Calculated properties

When the reaction Si-O + HF → Si-F + H-O of one molecule with one Si-O bond in reduced-density amorphous SiO2 (lowest found in a search over such bonds) is calculated with r2SCAN+rVV10 (remark: barely checked against measurements; the glass is a bond-switching model; probably about 0.2 eV too low, to judge by coupled cluster on molecules; the attacked bond doesn't fully break), the TS energy (relative to the isolated molecule and bare glass) is 0.35 eV.
When the reaction Ru(tmm)(CO)3 → Ru(tmm)(CO)2* + CO* (Ru(tmm)(CO)3 = tricarbonyl(trimethylenemethane)ruthenium) at a full inhibitor layer of trimethylamine (bound by NMe3 → C3H8N* + ½ H2; 3.2 per nm²) on bare Ru(0001) surface (1.57 nm² cell) is calculated with optB88-vdW//r2SCAN+rVV10 (remark: not checked against measurements; other bonds change too; the inhibitors move aside, over an unknown barrier; the top may be a constrained point on the way into the layer), the E_TS relative to the separated reactants is 0.74 eV and the E_TS(inhibited) − E_TS(uninhibited), each at its best site is 3.89 eV.
When the reaction AcOH → C2H3O* + O* + H* (in which further bonds part too; AcOH = acetic acid) on bare Mo(110) surface (1.12 nm² cell) is calculated with RPBE//r2SCAN+rVV10 (remark: r2SCAN+rVV10 missed its lab check on barriers), the E_TS relative to the separated reactants is 0.02 eV.
We ran optB88-vdW//r2SCAN+rVV10 on the reaction Ru(chd)(CO)3 → C9H7O3Ru* + H* (by C-H scission, on the surface's metal atoms; Ru(chd)(CO)3 = tricarbonyl(1,3-cyclohexadiene)ruthenium) at a full inhibitor layer of acetylacetone (enol) (bound by Hacac → C5H7O2* + ½ H2; 3.4 per nm²) on bare TiN(100) (1.78 nm² cell) (remark: not checked against measurements; from a constrained structure, not a true saddle) and found that its E_TS relative to the separated reactants is 4.61 eV and its E_TS(inhibited) − E_TS(uninhibited), each at its best site is 4.78 eV.
We ran ωB97M-V//r2SCAN+rVV10 on the reaction MoO2Cl2 → MoO2Cl* + Cl* at a full inhibitor layer of acetylacetone (enol) (bound by Hacac + OH* → C5H7O2* + H2O; 3.3 per nm²), less one molecule per cell, on a-HfO2 slab with 6.7 surface OH per nm² (1.19 nm² cell) (remark: not checked against measurements; from a constrained structure, not a true saddle; one patch of a glass that a learned potential made; the top may be a constrained point on the way into the layer) and found that its E_TS relative to the separated reactants is 0.06 eV and its E_TS(inhibited) − E_TS(uninhibited), each at its best site is 1.66 eV.
When the reaction N-H* + Mo(C6H6)2 → N-Mo(C6H6)(C6H6·H)* on amorphous Si3N4 surface with 4.3 NH2 nm⁻² and 4.3 NH nm⁻² (1.16 nm² cell) is calculated with optB88-vdW//r2SCAN+rVV10 (remark: r2SCAN+rVV10 missed its lab check on barriers; a lower path may exist; a structure isn't fully relaxed; an approximate top, which may be no true saddle; its edge-sharing tetrahedra may be unusually reactive; one patch of a glass that a learned potential made; the slab has a lower form), the E_TS relative to the separated reactants is 0.84 eV.
We ran HSE06-D3(BJ)//r2SCAN+rVV10 on the reaction SiCl4 → SiCl3* + Cl* on a-Al2O3 slab with 7.2 surface OH per nm² (1.11 nm² cell) (remark: r2SCAN+rVV10 missed its lab check on barriers; a higher saddle may lie on the way; one patch of a glass that a learned potential made; other bonds change too; the slab has a lower form) and found that its E_TS relative to the separated reactants is -0.84 eV.
We ran HSE06-D3(BJ)//r2SCAN+rVV10 on the reaction O-H* + HfCl4 → O-HfCl3* + HCl at a full inhibitor layer of bis(dimethylamino)dimethylsilane (bound by SiMe2(NMe2)2 + H* → SiC4H12N* + C2H7N; 2.0 per nm²), less one molecule per cell, on a-TiO2 slab with 4.1 surface OH per nm² (1.46 nm² cell) (remark: not checked against measurements; from a constrained structure, not a true saddle; one patch of a glass that a learned potential made) and found that its E_TS relative to the separated reactants is -1.55 eV, its transition-state energy relative to the adsorbed state is 0.50 eV and its E_TS(inhibited) − E_TS(uninhibited), each at its best site is 0.12 eV.
When the reaction Mo(CO)6 → Mo(CO)5* + CO* at a full inhibitor layer of trichloro(propyl)silane (bound by Si(nPr)Cl3 → SiC3H7* + 3 Cl*; 1.3 per nm²), less one molecule per cell, on bare W(110) (1.48 nm² cell) is calculated with rev-vdW-DF2//r2SCAN+rVV10 (remark: not checked against measurements; from a constrained structure, not a true saddle), the E_TS relative to the separated reactants is -5.29 eV and the E_TS(inhibited) − E_TS(uninhibited), each at its best site is -0.45 eV.